Simulation summary

## SrMgTe2 (R-3m)
r²SCAN results
ρ: 4.806 g/cm³
average nearest-neighbor distance: 3.103 Å
a: 4.464 Å
lattice parameter c: 22.05 Å
mean Sr-site bond distance (CN = 6): 3.307 Å